Calculated properties

Zr5CuBi3 (P63/mcm, no. 193) by r2SCAN+rVV10 => mass per unit volume 9.77 g/cm³, energy relative to competing phases -70 meV/atom, cohesive energy Ec 5.14 eV/atom, DOS at EF 0.49 per eV per atom
La2Ni3IrSi4 (P4mm) by DFT (r2SCAN) => mass per unit volume 7.59 g/cm³, energy relative to competing phases 33 meV/atom, cohesive energy Ec 5.59 eV/atom, DOS at EF 0.58 per eV per atom